Calculated properties

Within DD-PBE0 on HSE06 geometries, C_N–Ge_Al in aluminum nitride (charge +1, spin 1/2, about Cs symmetry, nucleus: N with 4 Al at 1.88 to 1.93 Å, 3.09 Å from the atom with the most spin) is found to have an isotropic ¹⁴N hyperfine coupling a of 6.04 MHz, an axial ¹⁴N hyperfine coupling b (A∥ = a + 2b) of 3.38 MHz, a quadrupole coupling eQVzz/h of ¹⁴N of 0.48 MHz and a net spin on the atom (in its Voronoi cell) of 0.061 electrons.
Within DFT-HSE06, Mn_Ga–V_N in gallium nitride (charge +3, spin 2, about Cs symmetry, nucleus: N with 1 Mn at 1.91 Å and 3 Ga at 1.97 to 1.99 Å, 1.91 Å from the atom with the most spin) is found to have an isotropic ¹⁴N hyperfine coupling a of -3.09 MHz, an axial ¹⁴N hyperfine coupling b (A∥ = a + 2b) of -1.76 MHz, a quadrupole coupling eQVzz/h of ¹⁴N of 1.08 MHz, a field-gradient asymmetry η of 0.37, a net spin on the atom (in its Voronoi cell) of -0.072 electrons and a net s spin on the atom (in its PAW sphere) of -0.006 electrons.
Be_B–Si_B in h-boron nitride (P6₃/mmc, No. 194) (at the measured lattice, charge +1, spin 1/2, about C1 symmetry, nucleus: N with 2 B at 1.45 to 1.46 Å and 1 Be at 1.58 Å, with the most spin) was studied in r2SCAN on HSE06 geometries (remark: in a test radical the isotropic part was over 25% off the all-electron value), where its isotropic ¹⁴N hyperfine coupling a equals 25.4 MHz and its axial ¹⁴N hyperfine coupling b (A∥ = a + 2b) equals 21.3 MHz.
Within PBEsol on HSE06 geometries, the point defect Rhᵢ in β-silicon nitride (charge +2, spin 1/2, about Ci symmetry, nucleus: N with 3 Si at 1.78 to 1.80 Å and 1 Rh at 2.29 Å, 2.29 Å from the atom with the most spin, mean of 2 alike, the lower in isotropic coupling's size of 2 such) is found to have an isotropic ¹⁴N hyperfine coupling a of 3.83 MHz, an axial ¹⁴N hyperfine coupling b (A∥ = a + 2b) of 0.78 MHz and a net spin on the atom (in its Voronoi cell) of 0.010 electrons.
Within r2SCAN on HSE06 geometries, N on O's site next to Zn on Sn's site in rutile SnO2 (P42/mnm) (charge 0, spin 1/2, about C1 symmetry, nucleus: N with 1 O at 1.34 Å and 2 Sn at 2.16 to 2.17 Å, part of the defect and with the most spin) (remark: in a test radical the isotropic part was over 25% off the all-electron value) is found to have an isotropic ¹⁴N hyperfine coupling a of 52.8 MHz and an axial ¹⁴N hyperfine coupling b (A∥ = a + 2b) of 35.8 MHz.